Computed values

formula; symmetry; case; method; result
SrGe2Sb2; R-3m, #166; -; MACE-MPA-0 (machine-learned potential); lowest Γ-point phonon frequency excluding acoustic modes (imaginary reported as negative) 27.56 cm^-1
Na2Ge2Se5; P21/c, #14; -; GGA-PBEsol; computed band-gap energy 1.66 eV
NaBaVF6; P312, #149; -; GGA-PBEsol; "G_VRH 18.36 GPa; Young's modulus (Voigt–Reuss–Hill average) 49.20 GPa; second-order elastic constant C11 71.88 GPa; second-order elastic constant C12 42.23 GPa; second-order elastic constant C13 41.63 GPa; second-order elastic constant C33 66.53 GPa"
Nb3Se2; I4/mmm; +3% biaxial strain in the (001) plane; rev-vdW-DF2; mean atomic volume 20.3 Å3/atom